Compound  Symmetry  System  Functional  Remark  Highest-frequency Γ mode without LO–TO splitting [1/cm]
Ti5S2Se6Te2  P3m1  -  rVV10  without LO-TO splitting  339
Zn3Cd2S3Se2  R3m  -  r²SCAN  without LO-TO splitting  335
Rb2SrCdAs2  P-4m2  -  r²SCAN  without LO-TO splitting  193
Al2LaSi2  P-3m1  +1% biaxial strain parallel to (0001)  HSE  without LO-TO splitting  367
PdPtTiMg  F-43m  -  HSE12s  without LO-TO splitting  303
YInGe2O7  C2  +2% biaxial strain in the (001) plane, other dimensions held  GGA-PBEsol  without LO-TO splitting  857
BiPd3  Pmmn  -  r²SCAN  without LO-TO splitting  163
Ti2VSiC4  P3m1  -1.5% uniaxial deformation along [11-20]  r²SCAN  without LO-TO splitting  793